| Formula | Symmetry | Case | Functional | Result |
|---|---|---|---|---|
| 8-manganese tetraphosphide | - | substitutional iron on the manganese site | r2SCAN, against HSE06's band edges | defect's donor level, below the conduction-band bottom 0.77 eV; defect's acceptor level, above the valence-band top 1.37 eV; defect's deepest level, from the nearer band edge 0.77 eV; peak of the defect's emission 0.51 eV; defect's classical barrier to capture 0.18 eV |
| Y17FeZr6O36 | P1 | - | r2SCAN | formation energy -3.62 eV per atom |
| pyrochlore yttrium zirconate(211) | - | - | r2SCAN+rVV10 | surface energy 1.87 J/m² |
| β-silicon nitride | #176 | magnesium in an interstitial position | r2SCAN, against HSE06's band edges | defect's donor level, below the conduction-band bottom 0.81 eV; defect's deepest level, from the nearer band edge 1.47 eV |
| trigonal TlNb12Te16 | #147 | - | r2SCAN+rVV10 | shear modulus 44 GPa; Young's modulus 109 GPa |
| cubic Sr4SiAs4(110) | #218 | - | r2SCAN+rVV10 | ionization energy 3.14 eV |
| Cu2ZnSiTe2Se2 | C2 | - | HSE06 | calculated band gap 1.39 eV |
| orthorhombic MgSeO4 (magnesium selenate) | #63 | - | r2SCAN+rVV10 | volume 11.8 Å³ per atom |
| zircon-type lanthanum vanadate | - | substitutional rhodium on the vanadium site | the study of a defect (r2SCAN, against HSE06's band edges) | defect's formation energy in mid-gap, under the growth that favours it 2.27 eV |
| Ti6Ni16Si7 G-phase | - | - | r2SCAN | bulk modulus 215 GPa |
| Cu3O2F2 | P21/c | - | r2SCAN | largest atomic moment 0.66 μB; magnetisation 0.00 T; lead of parallel spins over the best other order -12 meV per magnetic atom |
| monoclinic CuAs2O6(13-2) | #12 | - | r2SCAN | surface energy 0.79 J/m² |